DFT results

TiNb5Sb2 in P-4m2 | GGA-PBEsol | elastic constant C33: 293.6 GPa | elastic constant C44: 61.34 GPa | Poisson's ratio (Hill average): 0.327 | longitudinal speed of sound in a polycrystal: 5.528 km/s | transverse speed of sound in a polycrystal: 2.803 km/s | elastic Debye temperature: 358.2 K
GaSiCN in No. 156 | GGA-PBEsol | elastic constant C33: 484.8 GPa | elastic constant C44: 114.0 GPa | Poisson's ratio (Hill average): 0.217 | Vickers hardness (empirical estimate): 21.60 GPa | longitudinal speed of sound in a polycrystal: 9.109 km/s | transverse speed of sound in a polycrystal: 5.473 km/s
Sc₂HfInC in No. 123 | GGA-PBEsol | elastic constant C33: 307.5 GPa | elastic constant C44: 87.17 GPa | Poisson's ratio (Hill average): 0.189 | longitudinal speed of sound in a polycrystal: 5.840 km/s | transverse speed of sound in a polycrystal: 3.616 km/s | elastic Debye temperature: 452.9 K
Pt₃Cu₂ in No. 164 | HSE06 | elastic constant C33: 289.9 GPa | elastic constant C44: 42.48 GPa | Poisson's ratio (Hill average): 0.347 | longitudinal speed of sound in a polycrystal: 4.309 km/s | transverse speed of sound in a polycrystal: 2.083 km/s | elastic Debye temperature: 288.9 K
ordered MgS₀.₅Te₀.₅ in No. 122 | GGA-PBEsol | elastic constant C33: 56.13 GPa | elastic constant C44: 22.02 GPa | Poisson's ratio (Hill average): 0.358 | longitudinal speed of sound in a polycrystal: 4.556 km/s | transverse speed of sound in a polycrystal: 2.140 km/s | elastic Debye temperature: 237.9 K
MoNi2Al in P63/mmc | GGA-PBEsol | elastic constant C33: 405.1 GPa | elastic constant C44: 81.80 GPa | Poisson's ratio (Hill average): 0.310 | longitudinal speed of sound in a polycrystal: 6.542 km/s | transverse speed of sound in a polycrystal: 3.434 km/s | elastic Debye temperature: 489.9 K
Ca4SiGe in R-3m | r²SCAN | elastic constant C33: 67.98 GPa | elastic constant C44: 32.00 GPa | Poisson's ratio (Hill average): 0.216 | longitudinal speed of sound in a polycrystal: 5.646 km/s | transverse speed of sound in a polycrystal: 3.399 km/s | elastic Debye temperature: 357.1 K
Ca₂Ir₃As in No. 166 | HSE06 | elastic constant C33: 267.4 GPa | elastic constant C44: 40.34 GPa | Poisson's ratio (Hill average): 0.321 | longitudinal speed of sound in a polycrystal: 4.584 km/s | transverse speed of sound in a polycrystal: 2.355 km/s | elastic Debye temperature: 302.1 K
Sr2RuRhSi2 in P-4m2 | GGA-PBEsol | elastic constant C33: 15.15 GPa | elastic constant C44: 29.84 GPa | Drude plasma energy (mean over directions): 3.210 eV | Drude plasma energy (in the basal plane): 3.080 eV | Drude plasma energy (along c): 3.457 eV | resistivity times mean free path, ρλ (mean over directions): 19.82 10⁻¹⁶ Ω m²
Rb₂ZnCl₂Br₂ in No. 139 | GGA-PBEsol | elastic constant C33: 34.72 GPa | elastic constant C44: 4.21 GPa | Poisson's ratio (Hill average): 0.315 | longitudinal speed of sound in a polycrystal: 2.851 km/s | transverse speed of sound in a polycrystal: 1.481 km/s | elastic Debye temperature: 159.9 K
rubidium tellurate in No. 121 | GGA-PBEsol | elastic constant C33: 16.22 GPa | elastic constant C44: 2.26 GPa | Poisson's ratio (Hill average): 0.414 | longitudinal speed of sound in a polycrystal: 2.628 km/s | transverse speed of sound in a polycrystal: 1.008 km/s | elastic Debye temperature: 110.5 K
HfWC in P31m | GGA-PBEsol | elastic constant C33: 461.5 GPa | elastic constant C44: 144.6 GPa | Poisson's ratio (Hill average): 0.275 | longitudinal speed of sound in a polycrystal: 5.446 km/s | transverse speed of sound in a polycrystal: 3.035 km/s | elastic Debye temperature: 420.3 K
ordered Mg₀.₆Zn₀.₄ in No. 164 | GGA-PBEsol | elastic constant C33: 117.1 GPa | elastic constant C44: 37.13 GPa | Drude plasma energy (mean over directions): 5.354 eV | Drude plasma energy (in the basal plane): 5.662 eV | Drude plasma energy (along c): 4.677 eV | resistivity times mean free path, ρλ (mean over directions): 16.93 10⁻¹⁶ Ω m²
KCdYF₆ in No. 149 | HSE06 | elastic constant C33: 20.20 GPa | elastic constant C44: 11.07 GPa | Poisson's ratio (Hill average): 0.302 | longitudinal speed of sound in a polycrystal: 3.461 km/s | transverse speed of sound in a polycrystal: 1.844 km/s | elastic Debye temperature: 229.9 K
Sc₄Au₃In in No. 166 | GGA-PBEsol | elastic constant C33: 174.7 GPa | elastic constant C44: 28.53 GPa | Poisson's ratio (Hill average): 0.352 | longitudinal speed of sound in a polycrystal: 4.000 km/s | transverse speed of sound in a polycrystal: 1.913 km/s | elastic Debye temperature: 237.8 K
SrZnGaGe2 in I-4m2 | GGA-PBEsol | elastic constant C33: 69.97 GPa | elastic constant C44: 30.82 GPa | Drude plasma energy (mean over directions): 5.010 eV | Drude plasma energy (in the basal plane): 5.664 eV | Drude plasma energy (along c): 3.339 eV | resistivity times mean free path, ρλ (mean over directions): 17.29 10⁻¹⁶ Ω m²
CrCo₂ in No. 194 | GGA-PBEsol | elastic constant C33: 564.9 GPa | elastic constant C44: 120.7 GPa | Poisson's ratio (Hill average): 0.279 | longitudinal speed of sound in a polycrystal: 7.194 km/s | transverse speed of sound in a polycrystal: 3.981 km/s | elastic Debye temperature: 606.6 K
LaCu₂GeSi in No. 107 | HSE06 | elastic constant C33: 151.7 GPa | elastic constant C44: 82.75 GPa | Poisson's ratio (Hill average): 0.237 | longitudinal speed of sound in a polycrystal: 5.250 km/s | transverse speed of sound in a polycrystal: 3.083 km/s | elastic Debye temperature: 390.6 K
Mo2Ni4Al3Ga3 in I4/mmm | GGA-PBEsol | elastic constant C33: 214.8 GPa | elastic constant C44: 111.7 GPa | Poisson's ratio (Hill average): 0.349 | longitudinal speed of sound in a polycrystal: 5.837 km/s | transverse speed of sound in a polycrystal: 2.814 km/s | elastic Debye temperature: 402.8 K
LiZnSeCl in No. 160 | GGA-PBEsol | elastic constant C33: 51.53 GPa | elastic constant C44: 9.93 GPa | Poisson's ratio (Hill average): 0.327 | longitudinal speed of sound in a polycrystal: 4.077 km/s | transverse speed of sound in a polycrystal: 2.069 km/s | elastic Debye temperature: 246.9 K
Ta₃RuCd₂ in No. 123 | GGA-PBEsol | elastic constant C33: 206.2 GPa | elastic constant C44: 94.04 GPa | Poisson's ratio (Hill average): 0.332 | longitudinal speed of sound in a polycrystal: 4.239 km/s | transverse speed of sound in a polycrystal: 2.128 km/s | elastic Debye temperature: 273.8 K
YCuGe in No. 186 | HSE06 | elastic constant C33: 79.78 GPa | elastic constant C44: 71.34 GPa | Poisson's ratio (Hill average): 0.232 | longitudinal speed of sound in a polycrystal: 4.941 km/s | transverse speed of sound in a polycrystal: 2.920 km/s | elastic Debye temperature: 360.4 K
V₂Rh₃Ir₃ in No. 187 | GGA-PBEsol | elastic constant C33: 627.6 GPa | elastic constant C44: 147.1 GPa | Poisson's ratio (Hill average): 0.265 | longitudinal speed of sound in a polycrystal: 6.060 km/s | transverse speed of sound in a polycrystal: 3.428 km/s | elastic Debye temperature: 477.6 K
SrCaLa₂Cu in No. 123 | GGA-PBEsol | elastic constant C33: 49.21 GPa | elastic constant C44: 12.77 GPa | Poisson's ratio (Hill average): 0.329 | longitudinal speed of sound in a polycrystal: 3.212 km/s | transverse speed of sound in a polycrystal: 1.623 km/s | elastic Debye temperature: 162.9 K
SrRhZn in No. 129 | GGA-PBEsol | elastic constant C33: 57.25 GPa | elastic constant C44: 34.42 GPa | Drude plasma energy (mean over directions): 4.201 eV | Drude plasma energy (in the basal plane): 4.831 eV | Drude plasma energy (along c): 2.504 eV | resistivity times mean free path, ρλ (mean over directions): 15.38 10⁻¹⁶ Ω m²
CaZr₂Pt₃ in No. 123 | GGA-PBEsol | elastic constant C33: 176.7 GPa | elastic constant C44: 30.42 GPa | Drude plasma energy (mean over directions): 4.699 eV | Drude plasma energy (in the basal plane): 5.266 eV | Drude plasma energy (along c): 3.283 eV | resistivity times mean free path, ρλ (mean over directions): 11.41 10⁻¹⁶ Ω m²
CaZn₂GaSi in No. 107 | GGA-PBEsol | elastic constant C33: 157.7 GPa | elastic constant C44: 58.57 GPa | Poisson's ratio (Hill average): 0.217 | longitudinal speed of sound in a polycrystal: 5.294 km/s | transverse speed of sound in a polycrystal: 3.182 km/s | elastic Debye temperature: 401.4 K
ordered Sn₀.₂Ge₀.₂Si₀.₆ in No. 160 | GGA-PBEsol | elastic constant C33: 153.2 GPa | elastic constant C44: 41.23 GPa | Poisson's ratio (Hill average): 0.255 | Vickers hardness (empirical estimate): 6.296 GPa | longitudinal speed of sound in a polycrystal: 5.670 km/s | transverse speed of sound in a polycrystal: 3.250 km/s
SrRu₂GeAs in No. 107 | HISS | elastic constant C33: 106.7 GPa | elastic constant C44: 60.67 GPa | Poisson's ratio (Hill average): 0.184 | longitudinal speed of sound in a polycrystal: 4.931 km/s | transverse speed of sound in a polycrystal: 3.069 km/s | elastic Debye temperature: 378.8 K
ordered Nb₀.₇₅Ta₀.₂₅Mo in No. 123 | GGA-PBEsol | elastic constant C33: 413.9 GPa | elastic constant C44: 66.38 GPa | Poisson's ratio (Hill average): 0.334 | longitudinal speed of sound in a polycrystal: 5.738 km/s | transverse speed of sound in a polycrystal: 2.863 km/s | elastic Debye temperature: 377.2 K
Ta₃Mo₂ in No. 139 | GGA-PBEsol | elastic constant C33: 365.4 GPa | elastic constant C44: 56.18 GPa | Poisson's ratio (Hill average): 0.362 | longitudinal speed of sound in a polycrystal: 4.750 km/s | transverse speed of sound in a polycrystal: 2.210 km/s | elastic Debye temperature: 290.8 K
Ge3C in P-3m1 | HSE12s | elastic constant C33: 283.0 GPa | elastic constant C44: 64.65 GPa | Poisson's ratio (Hill average): 0.227 | Vickers hardness (empirical estimate): 10.33 GPa | longitudinal speed of sound in a polycrystal: 5.871 km/s | transverse speed of sound in a polycrystal: 3.488 km/s